Computed values

orthorhombic AlCuPt3 (Cmcm, No. 63), (001) facet by r²SCAN → E_surf 2.0 J/m²
monoclinic GeRb2Se3 (C2/m, No. 12), (20-1) facet by r²SCAN+rVV10 → E_surf 0.3 J/m²
monoclinic HgMn16Rh15Si16 (Cm, No. 8) by r²SCAN → volume 14 Å³/atom
tetragonal magnesium orthogermanate (Mg2GeO4) (I4/mmm, No. 139) by r²SCAN → magnetization M 0.0 μB/atom
spinel ZnIn2O4 (Fd-3m), neutral Zn vacancy by r²SCAN → vacancy-induced change in total magnetic moment 2 Bohr magnetons
cubic La3O12Sc5 (Ia-3d, No. 230), Co incorporated on the Sc sublattice (Co_Sc) by r²SCAN, against HSE06's band edges → donor transition level below the conduction band minimum 3.16 eV, acceptor transition level relative to the valence band maximum 2.96 eV, deepest defect transition level, from the nearer of the VBM and CBM 2.26 eV
C49 hafnium digermanide, (131) facet by r²SCAN → E_surf 1.2 J/m²
La2N2S (C2/c) by r²SCAN+rVV10 → shear modulus 57 GPa, Young's modulus E 143 GPa
Ruddlesden-Popper HfO4Sr2 (I4/mmm, No. 139), (101) facet by r²SCAN+rVV10 → ionisation energy 3.9 eV
Magnéli phase O9V5 by HSE → theoretical bandgap 1.5 eV; vs experiment: band gap = 0.2 eV
Be8Cd8Ge16BiP31 (P1) by r²SCANh → theoretical electronic band gap E_g with SOC included 1.45 eV, crystal density 4.27 g/cm³, energy above the lowest-energy combination of other phases 63 meV per atom
orthorhombic AlOsZr (Amm2, No. 38) by r²SCAN → crystal density 10.07 g/cm³, energy above the lowest-energy combination of other phases 78 meV per atom, cohesive energy of the solid 6.37 eV atom⁻¹, electronic density of states at the Fermi level N(E_F) 0.89 per eV per atom